Calculated properties

When GeSeS (space group Pnna) is calculated with vdW-DF-cx, the E_exfol is 20.6 meV Å⁻². When ordered WSe1.5S0.5 (space group P63/mmc) is calculated with r²SCAN+rVV10, the E_exfol is 22.9 meV Å⁻². When Sb8O8BrCl3F4 (space group P1) is calculated with r²SCAN+rVV10, the E_exfol is 15.3 meV Å⁻².